First-principles data

Cr2ScTe4(010) (space group C2/m), thickness t = 9.9 Å | PBEsol | total magnetic moment per atom: 0.98 μ_B/atom
CuZrF6 (copper(II) hexafluorozirconate) (space group C2/m), (001) surface plane, thickness t = 12.4 Å | SCAN+rVV10 | total magnetic moment per atom: 0.12 μ_B/atom
CuV2O6 (copper metavanadate) (space group P-1), (110) surface plane, thickness t = 12.8 Å | EV93 | total magnetic moment per atom: 0.11 μ_B/atom
Al5Cu2CoRh2(010) (space group Amm2), thickness t = 6.3 Å | PBEsol | total magnetic moment per atom: 0.00 μ_B/atom
Sn2AgAuCo(11-20) (space group P3m1), thickness t = 6.5 Å | PBEsol (remark: doubtful) | total magnetic moment per atom: 0.03 μ_B/atom
VZn8 (space group I4/mmm) | r²SCAN+rVV10 | total magnetic moment per atom: 0.21 μ_B/atom
hexagonal close-packed nickel | WC | total magnetic moment per atom: 0.60 μ_B/atom [experimental value: Ni (Fm-3m): saturation moment per atom 0.6 μB (bulk value)]
Co2TiSe3 (space group P2_1/m) | r²SCAN+rVV10 | total magnetic moment per atom: 0.63 μ_B/atom
Ni4PdCo (space group Cmmm) | r²SCAN (remark: doubtful: the cell isn't fully relaxed) | total magnetic moment per atom: 0.90 μ_B/atom
Ni5Pt2Fe2, (100)-oriented film, slab thickness of about 12 Å, indexed in the ordered cell, Ni atoms nearest the surface replaced with Co | PBEsol | total magnetic moment per atom: 1.31 μ_B/atom
Cu4PtCo(10-10) (space group P-3m1), thickness t = 6.7 Å | HSE06 | total magnetic moment per atom: 0.33 μ_B/atom
Zn6Ni5Mn(001) (space group Immm), thickness t = 11.3 Å | HISS | total magnetic moment per atom: 0.33 μ_B/atom
IrCs4O4(010) (space group C2/m), thickness t = 13.3 Å | HSE06 | total magnetic moment per atom: 0.33 μ_B/atom
full-Heusler AlCo2Mn(110), thickness t = 9.9 Å | HSE06 | total magnetic moment per atom: 1.53 μ_B/atom
NiIrO4 (space group I4_1md) | HSE12 | total magnetic moment per atom: 0.13 μ_B/atom
Cu3Ni2Pt(11-20) (space group P3m1), thickness t = 6.5 Å | HSE06 | total magnetic moment per atom: 0.36 μ_B/atom
V2ZrHf2Se10 (space group C2/m) | LDA | total magnetic moment per atom: 0.15 μ_B/atom
MnMg3O4(100) (space group I4/mmm), thickness t = 10.6 Å | HSE06 (remark: not the ground state) | total magnetic moment per atom: 0.62 μ_B/atom
Co8W(001) (space group I4/mmm), thickness t = 5.2 Å | PBEsol | total magnetic moment per atom: 1.19 μ_B/atom
TiCr2Ag2Se6(10-10) (space group P-31m), thickness t = 16.3 Å | PBEsol | total magnetic moment per atom: 0.55 μ_B/atom
FeAs4(001) (space group C2/m), thickness t = 4.6 Å | optPBE-vdW | total magnetic moment per atom: 0.21 μ_B/atom
Rh4Cr (space group I4/m) | PBEsol | total magnetic moment per atom: 0.26 μ_B/atom
VMg4O5(001) (space group I4/m), thickness t = 4.2 Å | r²SCAN+D3(BJ)-ATM (remark: not the ground state) | total magnetic moment per atom: 0.30 μ_B/atom
AlMn5 (space group Cmmm) | PBEsol | total magnetic moment per atom: 0.56 μ_B/atom